DFT results

Calculations on KTbCl4 [P4/nbm] with r2SCAN+rVV10 yield an electron effective mass of 1.30 m0.
Calculations on CsKAgNbS4 [C2/c, #15] with r2SCAN, without spin-orbit coupling, over all directions yield an electron effective mass of 3.79 m0.
With r2SCAN+rVV10, without spin-orbit coupling, over all directions, we obtain for Li2TiSnO2(AsO4)2 [P21/m] an electron effective mass of 9.29 m0.
Calculations on SiBAsO6 [P212121, #19] with r2SCAN+rVV10, without spin-orbit coupling, over all directions yield an electron effective mass of 0.73 m0.
Calculations on Y3AgSiSe7 [P63] with r2SCAN+rVV10, without spin-orbit coupling, over all directions yield an electron effective mass of 0.92 m0.
With r2SCAN+rVV10, without spin-orbit coupling, over all directions, we obtain for orthorhombic SiS2 [Ibam] an electron effective mass of 0.91 m0.
Calculations on LiGaGe2N4 [I-4, #82] with r2SCAN, without spin-orbit coupling, over all directions yield an electron effective mass of 0.25 m0.
Calculations on strontium orthoarsenate [R-3m, #166] with HSE06 with spin-orbit coupling where it matters, over all directions yield an electron effective mass of 0.41 m0.
With r2SCAN, we obtain for zinc antimonite [P42/mbc, #135] an electron effective mass of 1.40 m0.
Calculations on diarsenic trisulfide [Pmn21, #31] with r2SCAN+rVV10, without spin-orbit coupling, over all directions yield an electron effective mass of 0.93 m0.
With r2SCAN, over all directions, we obtain for NaDyO2 [R-3m, #166] an electron effective mass of 0.45 m0.
With r2SCAN+rVV10, we obtain for quartz-type gallium orthoarsenate an electron effective mass of 0.42 m0.
Calculations on MgZn2Be3Te6 [I-42d, #122] with r2SCAN+rVV10, without spin-orbit coupling, over all directions yield an electron effective mass of 0.46 m0.
Measurements on SrO (Fm-3m) find an electron mass of 0.77 m_e (polaron, Hall mobility). Calculations on SrO [P63/mmc] with r2SCAN yield an electron effective mass of 0.62 m0.
With r2SCAN, without spin-orbit coupling, over all directions, we obtain for HgBeS2 [I-42d, #122] an electron effective mass of 0.26 m0.
Calculations on germanium oxide [Pbca, #61] with r2SCAN+rVV10 yield an electron effective mass of 0.27 m0.
With HSE06 with spin-orbit coupling where it matters, over all directions, we obtain for SrGe4O9 [P321, #150] an electron effective mass of 0.39 m0.
With r2SCAN, without spin-orbit coupling, over all directions, we obtain for Ag31Pb2Cu16O4(PO4)15 [P1, #1] an electron effective mass of 5.39 m0.
Calculations on NaBiTiO4 [P2/c] with r2SCAN+rVV10 yield an electron effective mass of 0.78 m0.
With r2SCAN, we obtain for La2(CN2)3 [R-3c, #167] an electron effective mass of 1.42 m0.
Calculations on ZnSn(BO3)2 [R-3, #148] with r2SCAN+rVV10 yield an electron effective mass of 0.54 m0.
Calculations on MgHfO3 [R3c] with HSE06 with spin-orbit coupling where it matters, over all directions yield an electron effective mass of 0.86 m0.
Calculations on LiMg2AlS4 [Pmn21, #31] with r2SCAN, without spin-orbit coupling, over all directions yield an electron effective mass of 0.32 m0.
Calculations on LiBiTiO4 [P2/c, #13] with r2SCAN+rVV10 yield an electron effective mass of 1.03 m0.